Task: estimate the DFT (PBEsol) result for tetragonal LaRhAsF in P4/nmm, tetragonal.
Answer: near-Fermi-level density of states (DOS, window half-width ≈ 0.2 eV) 0.431 states/eV per atom, Voigt–Reuss–Hill shear modulus 65.77 GPa, Hill Young's modulus E<sub>H</sub> 167.4 GPa, elastic stiffness c11 209.2 GPa, elastic stiffness c12 95.63 GPa and elastic stiffness c13 87.97 GPa

Q: What does r2SCAN meta-GGA give for the (001) tetragonal Co<sub>8</sub>Cu surface in I4/mmm, tetragonal (5.2 Å thick film) (remark: doubtful)?
A: The spin polarization P close to the Fermi level is -55.44 %.

Task: estimate the WC result for the (100) tetragonal LaTi<sub>2</sub>Rh<sub>2</sub> surface in I4/mmm, tetragonal (8.5 Å thick film).
Answer: calculated VBM–CBM gap 0.0 eV

Task: estimate the DFT (PBEsol) result for the (010) double perovskite La<sub>2</sub>NiTiO<sub>6</sub> surface (11.1 Å thick film).
Answer: maximum atom-resolved spin moment 1.526 μ_B